| Crystal | System | Method | Binding energy Eb of the molybdenum 3d5/2 level with respect to the Fermi energy after calibration to one experimental line [eV] | ΔBE(Mo 3d5/2) vs. the substrate peak [eV] |
|---|---|---|---|---|
| O(2×1)/Mo(110) with threefold-hollow adsorption at θ_O = 0.5 | surface Mo atom (bonded to O and 10 Mo, and to O of the adsorbate; 1.1 Å below the adsorbate-free surface's top heavy atom) beside intact adsorbed acetic acid, coverage = 0.89/nm2 | RPBE ΔSCF on r²SCAN+rVV10 geometries | 228.15 | 0.25 |